First-principles data

crystal & symmetry & system & method & remark & result \\
\hline
MnCoAlB2 & Amm2 & (010) surface, 7.2 Å film & r²SCAN & doubtful: the cells may be in different spin or electronic states, so their differences needn't come from the stated change & E$_{surf}$ 2.57 J/m² \\
InSb-IV & #63 & - & LDA & - & density of states within about 0.4 eV of the Fermi energy 0.399 states/eV per atom \\